Computed values

Task: estimate the r²SCAN result for TiCoRhIr [Pmmm].
Answer: quadrupole coupling size (Co) 21.9 MHz, highest NQR line (Co) 4.61 MHz, field gradient Vzz (Ir) 9.92 ×10²¹ V/m² and field gradient's asymmetry (Ir) 0.76

Task: estimate the r²SCAN+SOC result for Mn3SbTe3 [P63/m].
Answer: orbital moments (spins along c, Mn) 0.041 μB, orbital moments (spins along c, Sb) 0.053 μB, orbital moments (spins along c, Te) 0.013 μB, orbital moments (spins along a, Mn) 0.045 μB, orbital moments (spins along a, Sb) 0.018 μB and orbital moments (spins along a, Te) 0.005 μB